First-principles data

CH3C adlayer on Al-terminated D0₂₃ ZrAl3(110), cell cross-section 1.47 nm^2
functional: rev-vdW-DF2
work function at a coverage of 0.7 per nm²: 4.18 eV
mean net charge per adsorbate from Bader analysis, coverage 0.7 per nm²: -1.79 e
work function at a coverage of 2.7 per nm²: 4.22 eV
work function at a coverage of 4.1 per nm²: 4.15 eV
work function at a coverage of 5.4 per nm²: 4.03 eV
work function at a coverage of 6.8 per nm²: 3.77 eV

Au(100) + 17.8 F/nm² (adsorbed on the bare surface), 1.34 nm^2 surface supercell
functional: RPBE//r2SCAN+rVV10
remark: a rebuilt layer, which a real surface needn't reach; r2SCAN+rVV10 missed its lab check on level shifts
E_vac − E_F: 7.58 eV
change in work function from the unmodified surface: 2.73 eV

Pt2Al3 (P-3m1, #164), free-standing wire, 1.18 nm across and running along [2-1-10],, 29 atoms per unit cell, composition Al17Pt12
functional: PBEsol on rescaled r2SCAN geometries
remark: this method missed its lab check on elements' work functions; partly reconstructed from the ideal cut
electron work function: 4.27 eV

N adlayer on the Ir(100) surface, cell cross-section 1.19 nm^2
functional: rev-vdW-DF2
remark: lies above a mixture of thinner and denser layers in rev-vdW-DF2
work function at a coverage of 3.4 per nm²: 5.78 eV
mean net charge per adsorbate from Bader analysis, coverage 3.4 per nm²: -0.81 e

Nb(110) + 19.6 S/nm² (adsorbed on the bare surface), 0.92 nm^2 surface supercell
functional: r2SCAN+rVV10
remark: a rebuilt layer, which a real surface needn't reach; this method missed its lab check on level shifts
E_vac − E_F: 4.84 eV
change in work function from the unmodified surface: 0.15 eV

ZrSi2 (Cmcm), free-standing 0.42 nm diameter [100] nanowire, 3 atoms per repeat, as ZrSi2
functional: RPBE on rescaled r2SCAN geometries
remark: this method missed its lab check on elements' work functions
electron work function: 3.86 eV

niobium disilicide (NbSi2) (P6222, #180), free-standing wire, 1.08 nm across and running along [2-1-10],, 30 atoms per unit cell, composition Nb10Si20
functional: RPBE on rescaled r2SCAN geometries
remark: this method missed its lab check on elements' work functions; partly reconstructed from the ideal cut
electron work function: 4.18 eV

gold dialuminide (AuAl2) (Fm-3m, #225), free-standing wire, 0.59 nm across and running along [100],, 9 atoms per unit cell, composition Al6Au3
functional: PBEsol on rescaled r2SCAN geometries
remark: this method missed its lab check on elements' work functions; partly reconstructed from the ideal cut; run without spin, though it may be magnetic
electron work function: 4.02 eV

Ru2Al3 (I4/mmm, #139), suspended (101)-oriented film, 0.66 nm in thickness,, 11-layer slab, Al-terminated on both sides, outermost Al–Al interlayer spacing 0.58 Å before relaxation
functional: RPBE on rescaled r2SCAN geometries
remark: this method missed its lab check on elements' work functions
electron work function: 3.82 eV

TaN (P-6m2), free-standing 3.05 nm thick (10-10) film, 24 atomic layers, unlike faces with the top one Ta-terminated
functional: r2SCAN
remark: this method missed its lab check on elements' work functions
mean work function φ (upper and lower surfaces): 5.51 eV

lone gallium adatom on suspended monolayer graphene with a subnanometre one-ring pore (six C atoms removed) whose 6 edge atoms are each capped by one fluorine atom, as adsorbed, periodic sheet model with 72 atoms
functional: r2SCAN+rVV10
work function on the side with the atom: 3.81 eV

Cu (Fm-3m), free-standing 1.14 nm thick (110) film, 9 atomic layers, with 5.5 O atoms/nm² adsorbed in an ordered layer on the top face
functional: RPBE on rescaled r2SCAN geometries
remark: this method missed its lab check on elements' work functions
mean work function φ (upper and lower surfaces): 4.79 eV